DFT results

Task: estimate the DFT (PBEsol) result for N-site As in magnesium hafnium nitride MgHf3N (space group Cmcm) (x_As = 16.7%).
Answer: DOS within ~0.4 eV of EF 0.574 states/eV per atom

Q: What does MACE-MPA-0 (machine-learned potential) give for Sn-site Nb (next to 2 S and 4 Te) in TiSn3S4Te4 (space group C2) (1 in every 6 substituted)?
A: The energy of substitution is -1.3 eV.

Q: What does MACE-MPA-0 (machine-learned potential) give for the (110) surface of AuSn4 intermetallic (space group I4_1/a) (8.8 Å slab)?
A: The E_surf is 0.4 J m-2.

Q: What does r2SCAN+D3(BJ) give for a neutral S vacancy defect in SrH2S2 (space group P-3m1) (45-site supercell)?
A: The mean outward relaxation of the nearest neighbours around the defect is -1.886 Å and the maximum displacement of a host atom from its unrelaxed position is 1.886 Å.

Q: What does rVV10 give for a two-dimensional crystal of HfP2O6F2 (space group P-3m1) (3-layer-thick film)?
A: The ionization energy is 8.1 eV.

Q: What does rev-vdW-DF2 give for CuAgBrCl3 (space group P1)?
A: The DOS within ~0.4 eV of EF is 0.629 states/eV per atom.

Task: estimate the HSE12s result for Ru-site Pt in TaRuCu intermetallic (space group I4mm) (1 in every 9 substituted).
Answer: DOS within ~0.4 eV of EF 0.321 states/eV per atom

Task: estimate the DFT (PBEsol) result for B2 RhAl (space group Pm-3m).
Answer: Poisson's ratio from the Hill-averaged bulk and shear moduli 0.284, polycrystalline longitudinal sound velocity 6.586 km/s, speed of sound (shear waves, polycrystal) 3.617 km/s and Debye temperature from elastic constants 508.9 K